Calculated properties

Calculations on Pd<sub>12</sub>Pt<sub>5</sub>Ag (C2/m, #12) with r2SCAN meta-GGA yield an electronic density of states at the Fermi level N(E<sub>F</sub>) of 1.26 per eV per atom.

Calculations on CaIrInSn (Cmc2<sub>1</sub>, #36) with r2SCAN meta-GGA yield an electronic density of states at the Fermi level N(E<sub>F</sub>) of 0.41 per eV per atom.

With r2SCAN meta-GGA, we obtain for TaNb<sub>2</sub>Sn (P4<sub>2</sub>/mmc, #131) an electronic density of states at the Fermi level N(E<sub>F</sub>) of 1.07 per eV per atom.

Calculations on SrAg<sub>4</sub>As<sub>2</sub> (R-3m, #166) with r2SCAN meta-GGA yield an electronic density of states at the Fermi level N(E<sub>F</sub>) of 0.080 per eV per atom.

Calculations on Y<sub>3</sub>Au<sub>5</sub> (P-62m, #189) with r2SCAN meta-GGA yield an electronic density of states at the Fermi level N(E<sub>F</sub>) of 0.48 per eV per atom.

With r2SCAN meta-GGA, we obtain for Ta<sub>2</sub>BeP (P2<sub>1</sub>/m, #11) an electronic density of states at the Fermi level N(E<sub>F</sub>) of 0.42 per eV per atom.

With r2SCAN meta-GGA, we obtain for La3AgAl (C2/m) an electronic density of states at the Fermi level N(E<sub>F</sub>) of 0.88 per eV per atom.

Calculations on Y<sub>3</sub>AsP<sub>2</sub> (I4/mmm, #139) with r2SCAN meta-GGA yield an electronic density of states at the Fermi level N(E<sub>F</sub>) of 0.075 per eV per atom.

With r2SCAN meta-GGA, we obtain for Mg<sub>2</sub>Ti<sub>2</sub>Ir<sub>3</sub> (R-3m, #166) an electronic density of states at the Fermi level N(E<sub>F</sub>) of 0.56 per eV per atom.

Calculations on FeNi<sub>2</sub>CuN (P4/mmm, #123) with r2SCAN meta-GGA yield an electronic density of states at the Fermi level N(E<sub>F</sub>) of 0.53 per eV per atom.

With r2SCAN meta-GGA, we obtain for CrPt<sub>9</sub>Zn<sub>2</sub> (P4/mmm, #123) an electronic density of states at the Fermi level N(E<sub>F</sub>) of 0.85 per eV per atom.

Calculations on Mg<sub>4</sub>Ga<sub>2</sub>Al<sub>5</sub> (P2/m, #10) with r2SCAN meta-GGA yield an electronic density of states at the Fermi level N(E<sub>F</sub>) of 0.39 per eV per atom.

With r2SCAN meta-GGA, we obtain for Pt<sub>3</sub>Ge<sub>4</sub> (C2/m, #12) an electronic density of states at the Fermi level N(E<sub>F</sub>) of 0.29 per eV per atom.

Calculations on Pd<sub>2</sub>Au<sub>6</sub>Ga (P-1, #2) with r2SCAN meta-GGA yield an electronic density of states at the Fermi level N(E<sub>F</sub>) of 0.34 per eV per atom.

With r2SCAN meta-GGA, we obtain for Zr<sub>3</sub>Au<sub>2</sub>Zn<sub>9</sub> (Immm, #71) an electronic density of states at the Fermi level N(E<sub>F</sub>) of 0.41 per eV per atom.

Calculations on Pd<sub>12</sub>Cu<sub>3</sub>Au (P4/mmm, #123) with r2SCAN meta-GGA yield an electronic density of states at the Fermi level N(E<sub>F</sub>) of 1.18 per eV per atom.

With r2SCAN meta-GGA, we obtain for Hf2N (P42/mnm) an electronic density of states at the Fermi level N(E<sub>F</sub>) of 0.40 per eV per atom.

With r2SCAN meta-GGA, we obtain for Ca<sub>8</sub>Mg<sub>2</sub>In (Imm2, #44) an electronic density of states at the Fermi level N(E<sub>F</sub>) of 0.88 per eV per atom.

Calculations on Ca<sub>3</sub>Sn<sub>13</sub> (Amm2, #38) with r2SCAN meta-GGA yield an electronic density of states at the Fermi level N(E<sub>F</sub>) of 0.40 per eV per atom.

With r2SCAN meta-GGA, we obtain for NiPtP (P2<sub>1</sub>/m, #11) an electronic density of states at the Fermi level N(E<sub>F</sub>) of 0.33 per eV per atom.

With r2SCAN meta-GGA, we obtain for Ti<sub>10</sub>Ga<sub>6</sub>N (P-31m, #162) an electronic density of states at the Fermi level N(E<sub>F</sub>) of 0.59 per eV per atom.

With r2SCAN meta-GGA, we obtain for Sc<sub>5</sub>Sn<sub>3</sub>S (P6<sub>3</sub>/mcm, #193) an electronic density of states at the Fermi level N(E<sub>F</sub>) of 0.55 per eV per atom.

With r2SCAN meta-GGA, we obtain for Mg2Rh4InSn (P4/mmm) an electronic density of states at the Fermi level N(E<sub>F</sub>) of 0.19 per eV per atom.

Calculations on Sr<sub>2</sub>TiPd<sub>3</sub>As<sub>4</sub> (P-4m2, #115) with r2SCAN meta-GGA yield an electronic density of states at the Fermi level N(E<sub>F</sub>) of 0.35 per eV per atom.

With r2SCAN meta-GGA, we obtain for NiAgAl<sub>2</sub> (P4/mmm, #123) an electronic density of states at the Fermi level N(E<sub>F</sub>) of 0.23 per eV per atom.

Calculations on Y<sub>11</sub>In<sub>9</sub>Ga<sub>4</sub> (Cmmm, #65) with r2SCAN meta-GGA yield an electronic density of states at the Fermi level N(E<sub>F</sub>) of 0.35 per eV per atom.

Calculations on MoMnFe2 (F-43m) with r2SCAN meta-GGA yield an electronic density of states at the Fermi level N(E<sub>F</sub>) of 0.72 per eV per atom.

Calculations on Ni<sub>4</sub>CuZn<sub>5</sub> (P4/mmm, #123) with r2SCAN meta-GGA yield an electronic density of states at the Fermi level N(E<sub>F</sub>) of 0.32 per eV per atom.

Calculations on SrPt<sub>3</sub>In<sub>3</sub> (P6<sub>3</sub>/m, #176) with r2SCAN meta-GGA yield an electronic density of states at the Fermi level N(E<sub>F</sub>) of 0.27 per eV per atom.

Calculations on Mg<sub>2</sub>Ru<sub>5</sub>B<sub>4</sub> (Pbam, #55) with r2SCAN meta-GGA yield an electronic density of states at the Fermi level N(E<sub>F</sub>) of 0.41 per eV per atom.

With r2SCAN meta-GGA, we obtain for Ba<sub>2</sub>PtIn<sub>7</sub> (P-4m2, #115) an electronic density of states at the Fermi level N(E<sub>F</sub>) of 0.44 per eV per atom.

With r2SCAN meta-GGA, we obtain for Mn<sub>2</sub>VAl (P4/mmm, #123) an electronic density of states at the Fermi level N(E<sub>F</sub>) of 0.26 per eV per atom.